N-niobia (C2/m), ε_biax = +1% in the (001) plane
functional: CHGNet 0.3.0 (machine-learned potential)
energy difference ΔE with respect to the unstrained lattice: 2.817 meV atom⁻¹
mean biaxial stress (tension positive): 3.042 GPa